Q: What does HSE06-D3(BJ)//r²SCAN+rVV10 give for the etch step (*CH2)(*O)2SiF + HF(g) + NH3(g) → (*CH2)(*O)SiF2 + *OH + NH3(g) (HF breaking the Si-O back bond, with NH3 as the proton's relay; CH2 in place of one of the site's O neighbours) on hydroxylated (101) face of α-cristobalite (SiO2) bearing 4.9 Q³ silanols per nm² (1.63 nm² surface cell) (remark: not checked against measurements; a better way to the gas may need less)?
A: The energy required to desorb the volatile reaction product is 0.59 eV.